Simulation summary

According to r2SCAN, a (111)-oriented surface of cubic Cu3GdBa4O9 (space group #223) has a surface formation energy of 1.15 J m⁻².